DFT results

According to r²SCAN+rVV10, a freestanding (011)-oriented ZrO₂ thin film 8 cation layers thick, cut from the ferroelectric orthorhombic Pca2_1 phase (polar axis c, at -3% biaxial strain, bare, faces named by its polarization as cut) (remark: this method missed its lab check; the film left that phase as it relaxed, and what it became depends on the search) has a percentage change from bulk in the separation of cation layers 7 and 8 (labelled from the positively polarised face) of -32.8 %. According to r²SCAN+rVV10, a free-standing (111) film of 8 cation layers cut from polar orthorhombic (Pca21) Hf0.5Zr0.5O2 (polar axis c, Hf and Zr in alternate planes, in-plane lattice relaxed, with areas as cut, bare) (remark: this method missed its lab check) has a percentage change from bulk in the separation of cation layers 7 and 8 (labelled from the positively polarised face) of 0.7 %.